Computed values

GaPtMgCa in C2/m, monoclinic by r2SCAN → calculated Eg (with SOC) 0.00 eV
Sn2Sr in R-3m, rhombohedral by r2SCAN → bulk modulus K 38 GPa
La6CoAu2 in P21/c by r2SCAN → avg. Bader charge (La) 0.92 e, avg. Bader charge (Co) -1.54 e, avg. Bader charge (Au) -2.00 e
Cr2BiNaO8 in I-4m2, tetragonal by r2SCAN → first-order pressure coefficient of the electronic gap 10.9 meV/GPa, calculated band gap volume deformation potential -0.83 eV, calculated volume deformation potential of the minimum direct band gap -1.47 eV, B 75.8 GPa
CuPd4BaSb2 in R-3m, rhombohedral by r2SCAN → EFG Vzz (Ba) -5.48 ×10²¹ V/m², EFG asymmetry parameter η at the Ba site 0.00, magnitude of e²qQ/h at the Ba site 31.3 MHz, highest-frequency Ba NQR line 15.6 MHz, EFG Vzz (Cu) -1.22 ×10²¹ V/m², EFG asymmetry parameter η at the Cu site 0.00
Zn10Cu2Ca in Fmmm, orthorhombic by r2SCAN → elastic shear modulus 37.3 GPa, elastic modulus (E) 98.1 GPa, Poisson's coefficient ν 0.32, theoretical density 7.06 g/cc, B 89.0 GPa, universal anisotropy index A^U 0.69
TaTi2 in P6/mmm, hexagonal by r2SCAN → titanium 3d density of states at the Fermi energy per eV per titanium atom 0.58, tantalum 5d density of states at the Fermi energy per eV per tantalum atom 0.87
VCoSb in F-43m by r2SCAN → plasma frequency ωp 1.90 eV, rms Fermi velocity ⟨v_F²⟩^(1/2) 1.50 ×10⁵ m/s, product of electrical resistivity ρ and carrier mean free path λ 22.5 ×10⁻¹⁶ Ω m², current spin polarization 100 %